First-principles data

- a-TiSi₂O₆, reaction Ti-O + NH3 → Ti-NH2 + H-O of one molecule with one Ti-O bond, for a single site chosen for its low-energy transition state, bond length 1.82 Å, the Ti under attack bound to 6 O and the departing O to 1 Si and 1 Ti at 140° to that bond: transition-state theory on r2SCAN+rVV10 (remark: not checked against measurements; a learned potential made the glass; other bonds change too; may be several orders of magnitude too high; the search is unsure in glasses with a metal; the attacked bond doesn't fully break; no tunnelling or back reaction) decadic logarithm of the rate in s⁻¹, normalised per bond, with the dissolved molecules in equilibrium with 1 bar of gas at 25 °C -5.2
- amorphous SnO2, reaction Sn-O + H2O → Sn-OH + H-O of one molecule with one Sn-O bond, at one 2.04 Å bond picked as typical, with the attacked Sn bonded to 7 O, and the leaving O to 3 Sn at angles of 109° and 133° to the bond: transition-state theory on r2SCAN+rVV10 (remark: not checked against measurements; a learned potential made the glass; other bonds change too; the search is unsure in glasses with a metal; rough, as the saddle's unstable mode wasn't resolved; no tunnelling or back reaction) decadic logarithm of the rate in s⁻¹, normalised per bond, with the dissolved molecules in equilibrium with 1 bar of gas at 400 °C -13.4, decadic logarithm of the rate in s⁻¹, normalised per bond, with the dissolved molecules in equilibrium with 1 bar of gas at 900 °C -6.0
- a-WO₃, reaction W-O + H2O → W-OH + H-O of one molecule with one W-O bond, site selected as typical, W–O distance 1.83 Å, first shell of 6 O for the attacked W and 2 W for the leaving O, W–O–W = 112°: transition-state theory on r2SCAN+rVV10 (remark: not checked against measurements; a learned potential made the glass; other bonds change too; its cells are open ones, with large voids; the search is unsure in glasses with a metal; the attacked bond doesn't fully break; no tunnelling or back reaction) decadic logarithm of the rate in s⁻¹, normalised per bond, with the dissolved molecules in equilibrium with 1 bar of gas at 400 °C 1.2, decadic logarithm of the rate in s⁻¹, normalised per bond, with the dissolved molecules in equilibrium with 1 bar of gas at 900 °C 3.3
- amorphous Zn2SiO4, reaction Si-O + NH3 → Si-NH2 + H-O of one molecule with one Si-O bond, at one 1.61 Å bond picked as typical, with the attacked Si bonded to 4 O, and the leaving O to 1 Si and 2 Zn at angles of 108° and 143° to the bond: transition-state theory on r2SCAN+rVV10 (remark: not checked against measurements; a learned potential made the glass; other bonds change too; the search is unsure in glasses with a metal; the attacked bond doesn't fully break; no tunnelling or back reaction) decadic logarithm of the rate in s⁻¹, normalised per bond, with the dissolved molecules in equilibrium with 1 bar of gas at 400 °C -9.9, decadic logarithm of the rate in s⁻¹, normalised per bond, with the dissolved molecules in equilibrium with 1 bar of gas at 900 °C -3.6
- a-InGaZnO₄, reaction Zn-O + NH3 → Zn-NH2 + H-O of one molecule with one Zn-O bond, typical Zn–O bond of 1.97 Å, with 5 O around the attacked Zn and 1 Ga, 1 Zn and 1 In on the leaving O, at angles of 99° and 126° to the bond: transition-state theory on r2SCAN+rVV10 (remark: not checked against measurements; a learned potential made the glass; other bonds change too; the search is unsure in glasses with a metal; the attacked bond doesn't fully break; no tunnelling or back reaction) decadic logarithm of the rate in s⁻¹, normalised per bond, with the dissolved molecules in equilibrium with 1 bar of gas at 400 °C -11.1, decadic logarithm of the rate in s⁻¹, normalised per bond, with the dissolved molecules in equilibrium with 1 bar of gas at 900 °C -4.5
- a-CaMgSi₂O₆, reaction Si-O + HF → Si-F + H-O of one molecule with one Si-O bond, one scissile bond (1.6 Å, chosen for a low TS), attacked Si center bound to 4 O, leaving-group O to 1 Si and 2 Ca at 94° and 134° to the scissile bond: transition-state theory on r2SCAN+rVV10 (remark: not checked against measurements; a learned potential made the glass; other bonds change too; may be several orders of magnitude too high; the search is unsure in glasses with a metal; rough, as the saddle's unstable mode wasn't resolved; the attacked bond doesn't fully break; no tunnelling or back reaction) decadic logarithm of the rate in s⁻¹, normalised per bond, with the dissolved molecules in equilibrium with 1 bar of gas at 25 °C 1.9
- a-Nb₂O₅, reaction Nb-O + H2S → Nb-SH + H-O of one molecule with one Nb-O bond, attack on the Nb of an NbO5 unit at one 3.39 Å bond chosen for a low saddle point, leaving O shared by 2 Nb at 113° and 134° to that bond: transition-state theory on r2SCAN+rVV10 (remark: not checked against measurements; a learned potential made the glass; other bonds change too; may be several orders of magnitude too high; the search is unsure in glasses with a metal; rough, as the saddle's unstable mode wasn't resolved; the attacked bond doesn't fully break; a higher saddle may lie on the way; counted from a lower form of the glass; no tunnelling or back reaction) decadic logarithm of the rate in s⁻¹, normalised per bond, with the dissolved molecules in equilibrium with 1 bar of gas at 25 °C 5.2